[PBEsol+DMFT] MgAg2MnO4 (space group P2/m), -2.25% biaxial strain in the (001) plane, other dimensions held: maximum long-time d-shell magnetic moment in the paramagnetic phase = 2.964 Bohr magnetons, largest unscreened (instantaneous) d-shell local moment = 3.157 Bohr magnetons
[DFT (PBEsol)] W5Ge3 (space group I4/mcm, tetragonal), -1% equibiaxial strain in (001): electronic density of states near the Fermi level (within about 0.4 eV) = 0.631 states/eV per atom, strain energy Es = 4.694 meV per atom, mean in-plane stress σ∥ (positive = tensile) = -4.697 GPa
[CHGNet 0.3.0 (machine-learned potential)] C14 TiCr2, -1.5% equibiaxial strain in (10-10): strain energy Es = 3.478 meV per atom, mean in-plane stress σ∥ (positive = tensile) = -2.728 GPa
[SevenNet-0+D3(BJ) (machine-learned potential)] AgAlSe2O8 (space group C2/m, monoclinic) (remark: without LO-TO splitting): maximum zone-center phonon frequency (no LO-TO splitting) = 917 cm^-1
[DFT (r2SCAN)] CeRu2As2 (space group I4/mmm, tetragonal), -1% equibiaxial strain in (001): electronic density of states near the Fermi level (within about 0.2 eV) = 1.396 states/eV per atom, spin polarization ratio near the Fermi energy = 57.65 %, largest local magnetic moment (spin contribution) = 0.549 Bohr magnetons
[hybrid DFT (HSE06)] Sr2RhMnN (space group P4/mmm, tetragonal): electronic density of states near the Fermi level (within about 0.2 eV) = 0.327 states/eV per atom, spin polarization ratio near the Fermi energy = -12.89 %, largest local magnetic moment (spin contribution) = 4.468 Bohr magnetons
[DFT (r2SCAN)] güggenite (MgCu2O3), +1% axial strain in the [100] direction: longest Cu–X distance (X = first-shell neighbor) = 2.040 angstrom, mean transverse normal strain = -0.333 %
[DFT (PBEsol)] RbCoF3 (space group P4/mmm), on the lattice of KCoF3 (remark: doubtful: it relaxed to a cell whose proportions differ from the given one's by over 8%): electronic density of states near the Fermi level (within about 0.4 eV) = 0.679 states/eV per atom, largest local magnetic moment (spin contribution) = 2.515 Bohr magnetons; vs experiment: unstrained RbCoF3 (phase not stated): ordered moment = 3 μB (for Co, 4.2 K)
[r2SCAN+D4] C18H10Cl2O2S2 (space group P21/c): reciprocal of the direction-averaged inverse hole effective mass = 2.791 m_e
[vdW-DF2] Ru2NiAl3 (space group P4/mmm, tetragonal), +0.8% axial strain in the [001] direction: theoretical band gap Eg = 0.00 eV
[DFT (r2SCAN)] GaTaO4 (space group Cmmm): volume = 10.9 Å^3/atom
[HSE06@PBE] IrTe6Br3 (space group R-3c, rhombohedral): theoretical band gap Eg = 1.57 eV